Computed values

HfNbAlC (P63mc) / SCAN (remark: doubtful: it includes the strain energy of another functional's geometry) / relative energy vs. P-3m1 ordering -22.55 meV atom⁻¹
Zr2CN (R-3m) / r²SCAN+rVV10 (remark: doubtful: it includes the strain energy of another functional's geometry) / relative energy vs. P-3m1 ordering -34.15 meV atom⁻¹
Cu2AlGaO4 (P-31m) / PBE+D4 (remark: doubtful: it includes the strain energy of another functional's geometry) / relative energy vs. P-3m1 ordering -4.520 meV atom⁻¹
ordered AlSe0.5S0.5 (P63mc) / PBE+D3(BJ) / relative energy vs. P-3m1 ordering 0.369 meV atom⁻¹
ZrTaAlC (P3m1) / LDA (remark: doubtful) / relative energy vs. P-3m1 ordering -16.09 meV atom⁻¹
Mo3CrN4 (P-6m2), P3m1 order with 6% unlike pairs / r2SCAN (remark: doubtful: it includes the strain energy of another functional's geometry) / relative energy vs. P-3m1 ordering 1.301 meV atom⁻¹
ScCu2GaO4 (P-31m) / PBEsol / relative energy vs. P-3m1 ordering 6.137 meV atom⁻¹ / directionally averaged hole effective mass (harmonic mean) 2.146 m_e
Sc2Ge2Te5 (P3m1), P3m1 order with 36% unlike pairs / LDA (remark: doubtful: it includes the strain energy of another functional's geometry) / relative energy vs. P-3m1 ordering 4.982 meV atom⁻¹